Simulation summary

wurtzite-structure AlN containing 16.7 at.% zinc and 16.7 at.% germanium relative to total cations (no applied stress, one SQS realization with cell contents Al₃₂Zn₈Ge₈N₄₈) was studied in DFT (LDA) (remark: not checked against measurements), where its cell length a equals 3.109 angstrom and its cell parameter c equals 5.027 angstrom.
HfO2 [P21/c] (baddeleyite structure, axes a < b < c, β = 100°, in compression along [001], other stresses relaxed) was studied in DFT (r2SCAN), where its Young's modulus E in the linear elastic regime equals 203 GPa.
Ti substituting for Zn in ZnO (q = +2) was studied in DFT (r2SCAN), where its mean Bader charge on 4 O atoms at 1.8 Å from the defect centre equals -1.23 e, its Bader effective charge of an individual O atom at a distance of 3.2 Å from the defect center equals -1.28 e and its mean Bader charge on 11 Zn atoms at 3.3 Å from the defect centre equals 1.28 e.
Within r2SCAN with half a core hole, an O atom (neighbours Ga at 1.80 Å (which has 4 O), Zn at 1.90 Å (4 O), Zn at 2.01 Å (4 O); 1.72 Å from the defect) at an O vacancy (charge +2; the missing O was bonded to 1 In, 1 Ga and 1 Zn; nearest metals Zn at 1.7 Å, In at 2.3 Å, Ga at 2.3 Å, Ga at 3.3 Å and Zn at 3.5 Å) in InGaZnO₄ in a low-density amorphous state at 4.75 g/cm³ (remark: such values missed their lab check; a learned potential made the glass) is found to have an O K-edge absorption onset shift relative to the same atom without the defect of -0.33 eV and an O K-edge NEXAFS centroid shift referenced to the same atom without the defect of -0.41 eV.
Within PBE0-D3(BJ)/SMD//B3LYP-D4, the aqueous cleavage of the Sn-O bond of Sn(OH)3-OSi(OH)3 (a cluster model of a silicate of Sn) by OH⁻ (3 further explicit waters, etchant at 1 mol/L, hydrolysis) (remark: this method missed its lab check; includes the metal's uptake of water; the metal may hold too few waters; forms with a further bridge, which can be much lower, were left out) is found to have a relative Gibbs energy of the pre-reactive complex (25 °C, separated reactants as zero) of -89.1 kJ mol⁻¹ and a Gibbs energy ΔG of the post-reactive complex relative to the reactants at infinite separation (25 °C) of -77.9 kJ mol⁻¹.
Al on Si's site in α-quartz SiO2 [P3221] (charge -1, C2 symmetry) was studied in DFT (r2SCAN), where its interatomic distance d_Al–O from the defect Al, averaged over 4 adjacent O atoms equals 1.733 angstrom and its net spin magnetic moment equals 0 μ_B.
The reaction [C2H3O2]* + Hf(NMe2)4 → NMe2* + [C2H3O2]Hf(NMe2)3* (Hf(NMe2)4 = tetrakis(dimethylamido)hafnium) at a full inhibitor layer of acetic acid (bound by AcOH + OH* → C2H3O2* + H2O; 3.8 per nm²) on non-crystalline RuO₂ skin on Ru(0001) carrying 3.8 OH groups per nm² (native oxide of ruthenium, modelled) (lateral cell area 1.57 nm², under 10 Pa of gas) was studied in transition-state theory on rev-vdW-DF2//r2SCAN+rVV10 (remark: not checked against measurements; from a constrained structure, not a true saddle; its electronic state is in doubt; one patch of a glass that a learned potential made; other bonds change too; the product can fall back, so it assumes a further step that takes 1 s; with estimated vibrations), where its log10 of the net rate per site in s⁻¹ at 150 °C, for this reaction in the absence of competing ones equals -4.1, its log10 of the net rate per site in s⁻¹ at 250 °C, for this reaction in the absence of competing ones equals -6.9 and its log10 of the net rate per site in s⁻¹ at 350 °C, for this reaction in the absence of competing ones equals -8.7.
Within RPBE//rev-vdW-DF2, the reaction CO* → C* + O* on Ru(0001) precovered with 5.9 CO per nm² (1.02 nm² cell) (remark: any barrier to entering the layer is left out) is found to have a saddle-point energy with respect to the gaseous reactant of 1.04 eV.
Al(tBu)3 adsorbed on hydroxylated α-Al2O3(0001), with 15.3 bridging OH per nm² (adsorbed without dissociation, 0.73/nm²) was studied in ωB97M-V//r2SCAN+rVV10 (remark: not checked against measurements; a bond of the surface opens), where its ΔE_ads (negative means binding) equals -1.00 eV.
A Zn atom (bonded to 4 O; 3.01 Å from the defect) at interstitial H (charge -1; as H on metal; nearest metals In at 1.8 Å, In at 2.0 Å, Zn at 3.0 Å, Zn at 3.0 Å and Zn at 3.2 Å) in amorphous In-Ga-Zn oxide (In:Ga:Zn = 1:1:4) was studied in DFT (r2SCAN) (remark: not checked against measurements; a learned potential made the glass; usually not the lowest form at this charge; includes a lasting rearrangement of the glass; without the cell's charged background, about 0.2 eV higher per unit of positive charge; with the core hole its sign may differ), where its Zn 1s BE shift (initial state only) vs. mean Zn BE of the defect-free film equals 0.28 eV and its initial-state ΔBE(Zn 1s) vs. the same atom without the defect equals -0.25 eV.
HCOOH on Si₀.₅Ge₀.₅(100)-(2×1):H, one H on every dimer atom (adsorbed without dissociation, 0.82/nm²) was studied in r2SCAN+rVV10 (remark: not checked against measurements; one random arrangement of the alloy; at best metastable, as a reacted form is lower in r2SCAN+rVV10), where its ΔE_ads (negative means binding) equals -0.33 eV.
As on N's site next to P on N's site in wurtzite GaN [P63mc] (charge +2) was studied in DFT (r2SCAN), where its Bader effective charge of an individual N atom at a distance of 3.6 Å from the defect center equals -1.60 e, its mean Bader charge on 2 Ga atoms at 3.6 Å from the defect centre equals 1.48 e, its Bader effective charge of an individual N atom at a distance of 3.7 Å from the defect center equals -1.60 e and its Bader effective charge of an individual N atom at a distance of 4.7 Å from the defect center equals -1.58 e.
A pair made of H in an interstitial position and C substituting for N in orthorhombic Si₂N₂O [No. 36] (charge 0, C1 symmetry, local vibrational mode: the only one, mainly a stretch of C-H) was studied in DFT (r2SCAN), where its fraction of the mode's kinetic energy localized on the defect's H atom equals 0.93 and its fraction of the mode's kinetic energy localized on the defect's C atom equals 0.07.
Within DFT (r2SCAN), interstitial N at the coincidence interface of Si-terminated CoSi2(111) with bcc Ta(110) (solute coverage 1 atom per 1.22 nm², 5:8 coincidence cell, 24.7° rotation, Ta strained 0.5% and -1.5%) (remark: not checked against measurements; an idealized interface, with no sites tried inside the Ta) is found to have an interstitial segregation energy from bulk CoSi₂ at the lowest-energy segregation site (negative if exothermic) of -3.83 eV.
Within LC-ωPBE, an As dangling bond (backed by two Ga) near the interface of Al2O3 on As-terminated GaAs(001) (0.7 Å into the GaAs from interface 1, the upper As-terminated (001) face of GaAs against Al2O3, total charge 0, reaction: among the atoms of As• + HF, a step that breaks As-As, O-Al and F-H and forms As-H, As-As and Al-F) (remark: one path at one site in one model; an end point may not be fully relaxed; may include a change elsewhere in the stack; not checked against measurements) is found to have a formation energy of the initial state from the neutral dangling bond and gas-phase HF of -0.16 eV and an E(separated products) − E(separated reactants) of 0.08 eV.
gaseous GaH(OH)⁻ (singlet, anion of: hydrido(hydroxo)gallium) was studied in ωB97X-D3(BJ), where its Ga–H distance (center to ligand) equals 1.759 angstrom, its r(Ga-O) equals 1.914 angstrom and its H–Ga–O interatomic angle equals 94 °.